Computed values

Compound  Functional  Remark  E_m(Cl_i) along [1-10], interstitial or interstitialcy [eV]  E_m(Cl_i) along [11-2], interstitial or interstitialcy [eV]
Cl migration along a Σ3 [1-10](111) symmetric tilt boundary of bcc-Mo  GGA-PBEsol  the same calculation in r2SCAN missed its lab check  1.53  1.55